monoclinic HfO2 (P21/c), interstitial Ti, in its lowest form at each charge by DD-r2SCAN (remark: the spin is unsure; not checked against measurements) -> transition level above valence band (+3/+2) 3.68 eV, pressure coefficient of the transition level's height above the valence band (+3/+2) -6 meV/GPa, pressure coefficient of the transition level's depth below the conduction band (+3/+2) 14 meV/GPa
3C-SiC, lanthanum-on-silicon substitution (LaSi) by r2SCAN with HSE06 band edges (remark: a lower state may be missing; less sure for a partly filled d or f shell; this method missed its lab check) -> transition level above valence band (+1/0) 0.76 eV, transition level below conduction band (+1/0) 1.47 eV
2H-MoS2 (#194), cobalt-on-molybdenum substitution (CoMo) by r2SCAN+rVV10 with HSE06 band edges (remark: less sure for a partly filled d or f shell; a charge may not be stable; this method missed its lab check) -> transition level above valence band (+1/0) 0.06 eV, transition level below conduction band (+1/0) 1.42 eV